Simulation summary

According to RPA, on RPBE's structures, a (001)-oriented surface of Pd7Se2 (P2_1/c) has an adsorption energy of OH in the RPA of 0.33 eV.

At the HSE06 with spin-orbit coupling level, AgPbSbTe3 (Imm2) shows a narrowing of HSE06's band gap by spin-orbit coupling of 0.00 eV.

According to DFT (r2SCAN), a single thallium impurity atom in ordered Hf0.8Zr0.2N (I4/m) has a heat of solution of Tl on Zr's site of 5.16 eV, a heat of solution of Tl on Zr's site at saturation of 5.16 eV and a change of volume by one atom of Tl on Zr's site of 10.4 Å³.

According to r2SCAN+rVV10, a (213)-oriented surface of AgCuHgSnSe4 (I-4) has a surface energy of 0.5 J/m².

According to r2SCAN+rVV10, InGaAl2O6 (C2/m) has a density of 5.25 g/cm³, an energy above competing phases of 63 meV/atom and a cohesive energy of 5.66 eV/atom.

At the DFT (r2SCAN) level, TlSrAsO4 (P212121) shows a net magnetic moment of 0.0 μB per atom.

At the r2SCAN+rVV10 level, Li3MgPd2 (Pmm2) shows a density of 4.84 g/cm³, an energy above competing phases of 34 meV/atom, a cohesive energy of 2.95 eV/atom and a states at Fermi level of 0.27 per eV per atom.

According to DFT (r2SCAN), Ca3AlO (Pm-3m) has a shear modulus of 32 GPa and a Young's modulus of 80 GPa.

At the r2SCAN+rVV10 level, MoSb3C8N8H20F24 (P1) shows a shear modulus of 10 GPa and a Young's modulus of 25 GPa.

According to DFT (r2SCAN), a (102)-oriented surface of ZrO2 (P4_2/nmc) has a surface energy of 1.2 J/m². Experiment gives ZrO2 (tetragonal, P42/nmc) a mean surface energy of 0.9 J/m² (powder, nanostructure, surface enthalpy, nanocrystalline, area from XRD crystallite size, oxide melt solution calorimetry).

According to an estimate of Ce³⁺'s light (r2SCAN+U ΔSCF and a learned potential's force constants), CsSrI3 (Cmcm) has an estimated Stokes shift of Ce³⁺ of 0.11 eV and an estimated width of each of Ce³⁺'s two emission bands at 300 K of 125 meV.

At the DFT (r2SCAN) level, the (321) surface of V6OsSi (Pm-3) shows a work function of 4.0 eV.

At the DFT (r2SCAN) level, CaCu2O4 (I41/a) shows a bulk modulus of 132 GPa.

At the DFT (r2SCAN) level, AgMg2AlTe4 (I-42m) shows a bulk modulus of 41 GPa.

At the DFT (r2SCAN) level, Pt3Sn2Sb (Cmcm) shows a density of 12.79 g/cm³, an energy above competing phases of 1 meV/atom, a cohesive energy of 4.90 eV/atom and a states at Fermi level of 0.39 per eV per atom.

At the the study of adsorption in the RPA (on RPBE's orbitals and structures) level, a (11-20)-oriented surface of Ir3InGa2 (P-3m1) (sites: 2) shows an energy of CO on one atom less that at its best other site, in the RPA of -0.66 eV.